First-principles data

* polar orthorhombic HfO₂ (space group 29) with a cation-site Sn fraction of 6.25%, film constrained in plane to the (111) net of the polar phase, biaxially strained by 0%, own lowest-energy orientation, alloy modeled by one Hf₃₀Sn₂O₆₄ SQS: r2SCAN+rVV10 mean Bader charge of Sn 2.60 e, mean Bader charge of Hf 2.73 e, mean Bader charge of O -1.36 e